{"formula": "Cs2BaBr4", "sg": "I-42d", "case": "gap: HSE06, wavelength: 589, thickness: 500", "xc": "an independent-particle absorption spectrum (r2SCAN+rVV10, shifted to HSE06's gap)", "theoretical energy of the absorption threshold above the fundamental gap [eV]": 0.12, "polarization anisotropy of the absorption onset [eV]": 0.30, "optical absorption coefficient α at 589 nm [per μm]": 0.00, "photovoltaic efficiency limit for an absorber thickness of 500 nm [%]": 0.0, "RI at 589 nm": 1.80, "birefringence at 589 nm": 0.012}
{"formula": "BaSi6ON8", "sg": "Pnnm", "case": "gap: G0W0, wavelength: 589, thickness: 500", "xc": "an independent-particle absorption spectrum (r2SCAN, shifted to G0W0's gap)", "theoretical energy of the absorption threshold above the fundamental gap [eV]": 0.63, "RI at 589 nm": 1.92, "birefringence at 589 nm": 0.018}
{"formula": "Ag2GeTe3", "sg": "Cc", "case": "gap: HSE06, wavelength: 589, thickness: 500", "xc": "an independent-particle absorption spectrum (r2SCAN+rVV10, shifted to HSE06's gap)", "theoretical energy of the absorption threshold above the fundamental gap [eV]": 0.02, "polarization anisotropy of the absorption onset [eV]": 0.08, "optical absorption coefficient α at 589 nm [per μm]": 27.02, "photovoltaic efficiency limit for an absorber thickness of 500 nm [%]": 13.8, "RI at 589 nm": 3.04, "birefringence at 589 nm": 0.312}
{"formula": "goethite (FeO(OH))", "sg": "Pnma", "case": "gap: HSE06, wavelength: 589, thickness: 500", "xc": "an independent-particle absorption spectrum (r2SCAN, shifted to HSE06's gap)", "theoretical energy of the absorption threshold above the fundamental gap [eV]": 0.38, "polarization anisotropy of the absorption onset [eV]": 0.14, "optical absorption coefficient α at 589 nm [per μm]": 0.00, "photovoltaic efficiency limit for an absorber thickness of 500 nm [%]": 0.6, "RI at 589 nm": 2.26, "birefringence at 589 nm": 0.030, "observed": "refractive index = 2.4 (goethite, at 589 nm), size of the birefringence = 0.15 (goethite, at 589 nm)"}
{"formula": "AgCoS2", "sg": "R-3m", "case": "gap: own, wavelength: 2000, thickness: 500", "xc": "r2SCAN+rVV10", "theoretical energy of the absorption threshold above the fundamental gap [eV]": 0.63, "theoretical Kane energy parameter of the lowest vertical band-to-band transition [eV]": 0.50, "polarization anisotropy of the absorption onset [eV]": 0.01, "optical absorption coefficient α at 2000 nm [per μm]": 0.00, "photovoltaic efficiency limit for an absorber thickness of 500 nm [%]": 10.9}
{"formula": "CsNa2BP2", "sg": "I4/mmm", "case": "gap: HSE06, wavelength: 589, thickness: 500", "xc": "an independent-particle absorption spectrum (r2SCAN, shifted to HSE06's gap)", "theoretical energy of the absorption threshold above the fundamental gap [eV]": 0.23, "polarization anisotropy of the absorption onset [eV]": 0.16, "optical absorption coefficient α at 589 nm [per μm]": 0.00, "photovoltaic efficiency limit for an absorber thickness of 500 nm [%]": 5.2, "RI at 589 nm": 2.45, "birefringence at 589 nm": 0.991}
{"formula": "Lu2MgTiO6", "sg": "P2_1/c", "case": "gap: HSE06, wavelength: 589, thickness: 500", "xc": "an independent-particle absorption spectrum (r2SCAN, shifted to HSE06's gap)", "theoretical energy of the absorption threshold above the fundamental gap [eV]": 0.18, "polarization anisotropy of the absorption onset [eV]": 0.07, "optical absorption coefficient α at 589 nm [per μm]": 0.00, "photovoltaic efficiency limit for an absorber thickness of 500 nm [%]": 0.0, "RI at 589 nm": 2.12, "birefringence at 589 nm": 0.048}
{"formula": "MgS2O7", "sg": "P2_1", "case": "gap: G0W0, wavelength: 589, thickness: 500", "xc": "an independent-particle absorption spectrum (r2SCAN, shifted to G0W0's gap)", "theoretical energy of the absorption threshold above the fundamental gap [eV]": 0.82, "RI at 589 nm": 1.49, "birefringence at 589 nm": 0.007}
{"formula": "Cs2LiAlSb2", "sg": "Ibam", "case": "gap: HSE06, wavelength: 589, thickness: 500", "xc": "an independent-particle absorption spectrum (r2SCAN+rVV10, shifted to HSE06's gap)", "theoretical energy of the absorption threshold above the fundamental gap [eV]": 0.38, "polarization anisotropy of the absorption onset [eV]": 0.28, "optical absorption coefficient α at 589 nm [per μm]": 3.83, "photovoltaic efficiency limit for an absorber thickness of 500 nm [%]": 19.6, "RI at 589 nm": 3.36, "birefringence at 589 nm": 0.515}
{"formula": "LaZnNTe", "sg": "Pna2_1", "case": "gap: HSE06, wavelength: 589, thickness: 500", "xc": "an independent-particle absorption spectrum (r2SCAN, shifted to HSE06's gap)", "theoretical energy of the absorption threshold above the fundamental gap [eV]": 0.35, "polarization anisotropy of the absorption onset [eV]": 0.17, "optical absorption coefficient α at 589 nm [per μm]": 0.03, "photovoltaic efficiency limit for an absorber thickness of 500 nm [%]": 13.5, "RI at 589 nm": 2.98, "birefringence at 589 nm": 0.137}
{"formula": "BaBiO2I", "sg": "Cmcm", "case": "gap: HSE06, wavelength: 589, thickness: 500", "xc": "an independent-particle absorption spectrum (r2SCAN+rVV10, shifted to HSE06's gap)", "theoretical energy of the absorption threshold above the fundamental gap [eV]": 0.46, "polarization anisotropy of the absorption onset [eV]": 0.27, "optical absorption coefficient α at 589 nm [per μm]": 0.00, "photovoltaic efficiency limit for an absorber thickness of 500 nm [%]": 0.0, "RI at 589 nm": 2.19, "birefringence at 589 nm": 0.112}
{"formula": "ZnS2O7", "sg": "P2_1", "case": "gap: HSE06, wavelength: 589, thickness: 500", "xc": "an independent-particle absorption spectrum (r2SCAN, shifted to HSE06's gap)", "theoretical energy of the absorption threshold above the fundamental gap [eV]": 0.94, "RI at 589 nm": 1.61, "birefringence at 589 nm": 0.012}
{"formula": "LaScSe3", "sg": "Pnma", "case": "gap: HSE06, wavelength: 589, thickness: 500", "xc": "an independent-particle absorption spectrum (r2SCAN, shifted to HSE06's gap)", "theoretical energy of the absorption threshold above the fundamental gap [eV]": 0.18, "RI at 589 nm": 3.09, "birefringence at 589 nm": 0.120}
{"formula": "scheelite SrWO4", "sg": "I4_1/a", "case": "gap: HSE06, wavelength: 589, thickness: 500", "xc": "an independent-particle absorption spectrum (r2SCAN, shifted to HSE06's gap)", "theoretical energy of the absorption threshold above the fundamental gap [eV]": 0.16, "RI at 589 nm": 1.94, "birefringence at 589 nm": 0.033, "observed": "refractive index = 1.8765 (scheelite, single crystal, at 808 nm, in the basal plane, minimum deviation prism)"}
{"formula": "NaBaH3", "sg": "I4/mcm", "case": "gap: HSE06, wavelength: 589, thickness: 500", "xc": "an independent-particle absorption spectrum (r2SCAN, shifted to HSE06's gap)", "theoretical energy of the absorption threshold above the fundamental gap [eV]": 0.50, "RI at 589 nm": 2.02, "birefringence at 589 nm": 0.047}
{"formula": "LiAg2IrF6", "sg": "R-3", "case": "gap: HSE06, wavelength: 589, thickness: 500", "xc": "an independent-particle absorption spectrum (r2SCAN, shifted to HSE06's gap)", "theoretical energy of the absorption threshold above the fundamental gap [eV]": 0.53, "polarization anisotropy of the absorption onset [eV]": 0.82, "optical absorption coefficient α at 589 nm [per μm]": 0.00, "photovoltaic efficiency limit for an absorber thickness of 500 nm [%]": 1.2, "RI at 589 nm": 1.77, "birefringence at 589 nm": 0.009}
{"formula": "AgBiSeCl2", "sg": "Cmcm", "case": "gap: HSE06, wavelength: 589, thickness: 500", "xc": "an independent-particle absorption spectrum (r2SCAN+rVV10, shifted to HSE06's gap)", "theoretical energy of the absorption threshold above the fundamental gap [eV]": 0.71, "polarization anisotropy of the absorption onset [eV]": 0.30, "optical absorption coefficient α at 589 nm [per μm]": 0.06, "photovoltaic efficiency limit for an absorber thickness of 500 nm [%]": 9.1, "RI at 589 nm": 2.84, "birefringence at 589 nm": 0.292}
{"formula": "NaZnP", "sg": "P4/nmm", "case": "gap: HSE06, wavelength: 589, thickness: 500", "xc": "an independent-particle absorption spectrum (r2SCAN, shifted to HSE06's gap)", "theoretical energy of the absorption threshold above the fundamental gap [eV]": 0.53, "RI at 589 nm": 3.13, "birefringence at 589 nm": 0.267}
{"formula": "LiMg2AlF8", "sg": "P312", "case": "gap: HSE06, wavelength: 200, thickness: 500", "xc": "an independent-particle absorption spectrum (r2SCAN, shifted to HSE06's gap)", "theoretical energy of the absorption threshold above the fundamental gap [eV]": 0.04, "RI at 200 nm": 1.42, "birefringence at 200 nm": 0.010}
{"formula": "Li2SiO3", "sg": "C2/m", "case": "gap: HSE06, wavelength: 157, thickness: 500", "xc": "an independent-particle absorption spectrum (r2SCAN, shifted to HSE06's gap)", "theoretical energy of the absorption threshold above the fundamental gap [eV]": 0.29, "polarization anisotropy of the absorption onset [eV]": 0.03, "optical absorption coefficient α at 157 nm [per μm]": 0.00, "photovoltaic efficiency limit for an absorber thickness of 500 nm [%]": 0.0, "RI at 157 nm": 1.91, "birefringence at 157 nm": 0.023, "observed": "Li2SiO3 (amorphous): refractive index = 1.559 (at 589 nm, glass)"}
{"formula": "WSb2O6", "sg": "Fmm2", "case": "gap: HSE06, wavelength: 589, thickness: 500", "xc": "an independent-particle absorption spectrum (r2SCAN+D4, shifted to HSE06's gap)", "theoretical energy of the absorption threshold above the fundamental gap [eV]": 0.95, "polarization anisotropy of the absorption onset [eV]": 0.14, "optical absorption coefficient α at 589 nm [per μm]": 0.00, "photovoltaic efficiency limit for an absorber thickness of 500 nm [%]": 0.7, "RI at 589 nm": 2.33, "birefringence at 589 nm": 0.093, "observed": "WSb2O6 (tungstibite, P21212): refractive index = 2.285 (single crystal, at 589 nm, least principal value)"}
{"formula": "GeMo2Si3N8", "sg": "P3m1", "case": "gap: HSE06, wavelength: 589, thickness: 500", "xc": "an independent-particle absorption spectrum (r2SCAN, shifted to HSE06's gap)", "theoretical energy of the absorption threshold above the fundamental gap [eV]": 0.67, "polarization anisotropy of the absorption onset [eV]": 0.71, "optical absorption coefficient α at 589 nm [per μm]": 0.00, "photovoltaic efficiency limit for an absorber thickness of 500 nm [%]": 9.7, "RI at 589 nm": 3.02, "birefringence at 589 nm": 0.772}
{"formula": "Bi2GeTeO8", "sg": "P-1", "case": "gap: HSE06, wavelength: 589, thickness: 500", "xc": "an independent-particle absorption spectrum (r2SCAN, shifted to HSE06's gap)", "theoretical energy of the absorption threshold above the fundamental gap [eV]": 0.32, "polarization anisotropy of the absorption onset [eV]": 0.39, "optical absorption coefficient α at 589 nm [per μm]": 0.00, "photovoltaic efficiency limit for an absorber thickness of 500 nm [%]": 0.0, "RI at 589 nm": 2.25, "birefringence at 589 nm": 0.082}
{"formula": "BeCO3", "sg": "P3121", "case": "gap: HSE06, wavelength: 589, thickness: 500", "xc": "an independent-particle absorption spectrum (r2SCAN, shifted to HSE06's gap)", "theoretical energy of the absorption threshold above the fundamental gap [eV]": 0.22, "polarization anisotropy of the absorption onset [eV]": 0.05, "optical absorption coefficient α at 589 nm [per μm]": 0.00, "photovoltaic efficiency limit for an absorber thickness of 500 nm [%]": 0.0, "RI at 589 nm": 1.65, "birefringence at 589 nm": 0.000}
{"formula": "Sr2GeP4", "sg": "I-42d", "case": "gap: G0W0, wavelength: 808, thickness: 500", "xc": "an independent-particle absorption spectrum (r2SCAN, shifted to G0W0's gap)", "theoretical energy of the absorption threshold above the fundamental gap [eV]": 0.46, "RI at 808 nm": 3.17, "birefringence at 808 nm": 0.272}
{"formula": "BaAg2SiSe4", "sg": "I222", "case": "gap: HSE06, wavelength: 589, thickness: 500", "xc": "an independent-particle absorption spectrum (r2SCAN+rVV10, shifted to HSE06's gap)", "theoretical energy of the absorption threshold above the fundamental gap [eV]": 1.36, "polarization anisotropy of the absorption onset [eV]": 0.44, "optical absorption coefficient α at 589 nm [per μm]": 0.27, "photovoltaic efficiency limit for an absorber thickness of 500 nm [%]": 7.9, "RI at 589 nm": 2.77, "birefringence at 589 nm": 0.228}
{"formula": "MnHfF6", "sg": "Pmn2_1", "case": "gap: HSE06, wavelength: 589, thickness: 500", "xc": "an independent-particle absorption spectrum (r2SCAN+U, shifted to HSE06's gap)", "theoretical energy of the absorption threshold above the fundamental gap [eV]": 0.09, "polarization anisotropy of the absorption onset [eV]": 0.38, "optical absorption coefficient α at 589 nm [per μm]": 0.00, "photovoltaic efficiency limit for an absorber thickness of 500 nm [%]": 0.0, "Abbe no.": 82.9}
{"formula": "KNiO2", "sg": "C2/m", "case": "gap: own, wavelength: 589, thickness: 500", "xc": "r2SCAN+U", "theoretical energy of the absorption threshold above the fundamental gap [eV]": 0.19, "theoretical Kane energy parameter of the lowest vertical band-to-band transition [eV]": 0.02, "RI at 589 nm": 3.28, "birefringence at 589 nm": 2.091}
{"formula": "Ba(NH2)2", "sg": "C2/m", "case": "gap: G0W0, wavelength: 589, thickness: 500", "xc": "an independent-particle absorption spectrum (r2SCAN, shifted to G0W0's gap)", "theoretical energy of the absorption threshold above the fundamental gap [eV]": 0.02, "polarization anisotropy of the absorption onset [eV]": 1.24, "optical absorption coefficient α at 589 nm [per μm]": 0.00, "photovoltaic efficiency limit for an absorber thickness of 500 nm [%]": 0.0, "RI at 589 nm": 1.65, "birefringence at 589 nm": 0.094}
{"formula": "α-BiI", "sg": "C2/m", "case": "gap: HSE06, wavelength: 589, thickness: 500", "xc": "an independent-particle absorption spectrum (r2SCAN+D4, shifted to HSE06's gap)", "theoretical energy of the absorption threshold above the fundamental gap [eV]": 0.10, "polarization anisotropy of the absorption onset [eV]": 0.47, "optical absorption coefficient α at 589 nm [per μm]": 10.44, "photovoltaic efficiency limit for an absorber thickness of 500 nm [%]": 28.2}
{"formula": "LiGaSe2", "sg": "I-42d", "case": "gap: HSE06, wavelength: 589, thickness: 500", "xc": "an independent-particle absorption spectrum (r2SCAN, shifted to HSE06's gap)", "theoretical energy of the absorption threshold above the fundamental gap [eV]": 0.09, "polarization anisotropy of the absorption onset [eV]": 0.18, "optical absorption coefficient α at 589 nm [per μm]": 0.00, "photovoltaic efficiency limit for an absorber thickness of 500 nm [%]": 3.2, "Abbe no.": 12.0}
{"formula": "LiMnF4", "sg": "P1", "case": "gap: HSE06, wavelength: 589, thickness: 500", "xc": "an independent-particle absorption spectrum (r2SCAN+U, shifted to HSE06's gap)", "theoretical energy of the absorption threshold above the fundamental gap [eV]": 0.90, "polarization anisotropy of the absorption onset [eV]": 1.65, "optical absorption coefficient α at 589 nm [per μm]": 0.00, "photovoltaic efficiency limit for an absorber thickness of 500 nm [%]": 0.3, "RI at 589 nm": 1.35, "birefringence at 589 nm": 0.021}